GaN (space group F-43m) (in shear on (111) along [1-10], other stresses relaxed) was studied in r²SCAN, where its shear modulus G at small strain equals 82 GPa.
tantalum(III) nitride (space group P-6m2, no. 187) (WC structure, sheared on the (11-20) plane in the [0001] direction, all other stresses zero) was studied in r²SCAN, where its shear modulus G at small strain equals 251 GPa.